DFT results

| Formula | System | Functional | Remark | Segregation energy from a substitutional site in bulk Cu (negative if bound) (most stable site) [eV] |
|---|---|---|---|---|
| Cu (fcc) sigma-3 (111)[11̄0] symmetric tilt grain boundary containing In | one segregated atom for every 0.66 nm² of boundary | PBEsol | the same calculation in r2SCAN missed its lab check | 0.00 |